Simulation summary

A Nb-for-Al substitution (Nb_Al) in YAl3N4 in Cm (alloy with ordered site occupancy, 2a crystallographic site with 4 adjacent nitrogen atoms, 1.95 Å away on average) was studied in DFT-HSE06, where its highest stable charge equals 2 e and its lowest stable charge equals 0.00 e.